Formula & Symmetry & System & Theory & Remark & Result \\
\hline
Mn$_{2}$PbI$_{6}$ & C2/m & - & optB88-vdW & - & largest spin moment on one atom 4.489 μB \\
CoTlCl$_{3}$ & P6$_{3}$/mmc & (10$\bar{1}$0) biaxial strain, ε$_{∥}$ = -2.4%, ε$_{⊥}$ = 0 & LDA+U & - & largest spin moment on one atom 2.531 μB \\
MnCaF$_{6}$ & R$\bar{3}$ & biaxially strained by +1.5% in the (0001) plane & WC & - & largest spin moment on one atom 2.649 μB \\
MnHfF6 & Fm-3m & - & r2SCAN & - & largest spin moment on one atom 4.450 μB \\
CuMoFr$_{2}$I$_{6}$ & Fm$\bar{3}$m & P = 1 GPa & PBEsol+U & not the ground state & largest spin moment on one atom 2.359 μB \\
VTe$_{2}$ & P$\bar{6}$m2 & biaxially strained by -1% in the (0001) plane & HSE06 & - & largest spin moment on one atom 1.434 μB \\
Sr2MnSeO6 & I4/m & on the lattice of Sr2MnTeO6 & PBEsol & - & largest spin moment on one atom 2.655 μB \\
Al$_{7}$Ni & Fm$\bar{3}$m & cell parameters taken from TiAl$_{7}$ & r2SCAN & - & largest spin moment on one atom 0.000 μB \\
CoLi$_{2}$Sr$_{2}$O$_{2}$S$_{2}$ & I4/mmm & uniaxial strain ε = -0.75% along [001] & HSE06 & - & largest spin moment on one atom 2.431 μB \\
PbCoNb & F$\bar{4}$3m & cell parameters taken from NbIrPb & r2SCAN & - & largest spin moment on one atom 0.000 μB \\
OsHBr$_{6}$ & C2/m & P = 2 GPa & r2SCAN+SOC & - & largest spin moment on one atom 1.664 μB; largest orbital moment on one atom, in size 0.030 μB \\
InCrAg$_{2}$O$_{4}$ & C2/m & - & PBEsol+U & not the ground state & largest spin moment on one atom 2.944 μB \\